We ran a thermal average over PBEsol's bands (fitted to HSE06's) on Ti3GeO8 in C222 and found that its hole transport effective mass m*σ from HSE06 bands is 3.496 m₀.

When InAlO3 in No. 194 is calculated with a thermal average over PBEsol's bands (fitted to HSE06's), the hole transport effective mass m*σ from HSE06 bands is 1.871 m₀.

When chalcopyrite BeSnP2 is calculated with a thermal average over PBEsol's bands (fitted to HSE06's, with spin-orbit coupling), the hole transport effective mass m*σ from HSE06 bands is 0.415 m₀.

We ran a thermal average over PBEsol's bands (fitted to HSE06's, with spin-orbit coupling) on MgCdGe2P4 in No. 82 and found that its hole transport effective mass m*σ from HSE06 bands is 0.492 m₀.

When CsErSe2 in No. 166 is calculated with a thermal average over PBEsol's bands (fitted to HSE06's), the hole transport effective mass m*σ from HSE06 bands is 0.707 m₀.

When RhAsS in P213 is calculated with a thermal average over PBEsol's bands (fitted to HSE06's, with spin-orbit coupling), the hole transport effective mass m*σ from HSE06 bands is 0.404 m₀.

When scandium oxysulphide in No. 194 is calculated with a thermal average over PBEsol's bands (fitted to HSE06's, with spin-orbit coupling), the hole transport effective mass m*σ from HSE06 bands is 1.040 m₀.

We ran a thermal average over PBEsol's bands (fitted to HSE06's, with spin-orbit coupling) on Mg2Ga2Se4S in P-3m1 and found that its hole transport effective mass m*σ from HSE06 bands is 0.912 m₀.

We ran a thermal average over PBEsol's bands (fitted to HSE06's, with spin-orbit coupling) on Rb3Au3P2 in No. 166 and found that its hole transport effective mass m*σ from HSE06 bands is 0.848 m₀.

We ran a thermal average over PBEsol's bands (fitted to HSE06's, with spin-orbit coupling) on cadmium silicon diphosphide chalcopyrite and found that its hole transport effective mass m*σ from HSE06 bands is 0.463 m₀.

We ran a thermal average over PBEsol's bands (fitted to HSE06's, with spin-orbit coupling) on SrTiN2 in No. 129 and found that its hole transport effective mass m*σ from HSE06 bands is 0.682 m₀.

When MgCd2S3 in Cmc21 is calculated with a thermal average over PBEsol's bands (fitted to HSE06's, with spin-orbit coupling), the hole transport effective mass m*σ from HSE06 bands is 1.630 m₀.

When CsErTe2 in No. 194 is calculated with a thermal average over PBEsol's bands (fitted to HSE06's), the hole transport effective mass m*σ from HSE06 bands is 0.608 m₀.

When CdSiAsP in No. 24 is calculated with a thermal average over PBEsol's bands (fitted to HSE06's, with spin-orbit coupling), the hole transport effective mass m*σ from HSE06 bands is 0.410 m₀.

We ran a thermal average over PBEsol's bands (fitted to HSE06's, with spin-orbit coupling) on CsBaBr3 in No. 161 and found that its hole transport effective mass m*σ from HSE06 bands is 6.003 m₀.

We ran a thermal average over PBEsol's bands (fitted to HSE06's) on ottemannite ditin trisulfide and found that its hole transport effective mass m*σ from HSE06 bands is 0.938 m₀.

When T2-MgAl2C2 in P-3m1 is calculated with a thermal average over PBEsol's bands (fitted to HSE06's), the hole transport effective mass m*σ from HSE06 bands is 0.578 m₀.

When chalcopyrite MgSnP2 (carriers: holes) is calculated with a thermal average over PBEsol's bands (fitted to HSE06's, with spin-orbit coupling), the hole transport effective mass m*σ from HSE06 bands is 0.656 m₀.

We ran a thermal average over PBEsol's bands (fitted to HSE06's, with spin-orbit coupling) on Cd3BeS4 in I-42m and found that its hole transport effective mass m*σ from HSE06 bands is 0.991 m₀.

When Cd2SiS4 in No. 121 is calculated with a thermal average over PBEsol's bands (fitted to HSE06's, with spin-orbit coupling), the hole transport effective mass m*σ from HSE06 bands is 0.894 m₀.

When spinel CuAl5S8 is calculated with a thermal average over PBEsol's bands (fitted to HSE06's, with spin-orbit coupling), the hole transport effective mass m*σ from HSE06 bands is 1.425 m₀.

We ran a thermal average over PBEsol's bands (fitted to HSE06's, with spin-orbit coupling) on Ag4HfTe4 in No. 121 and found that its hole transport effective mass m*σ from HSE06 bands is 0.813 m₀.

We ran a thermal average over PBEsol's bands (fitted to HSE06's, with spin-orbit coupling) on magnesium germanium diphosphide in No. 122 (carriers: holes) and found that its hole transport effective mass m*σ from HSE06 bands is 0.480 m₀.

We ran a thermal average over PBEsol's bands (fitted to HSE06's) on ilmenite NaSbO3 in R-3 and found that its hole transport effective mass m*σ from HSE06 bands is 8.057 m₀.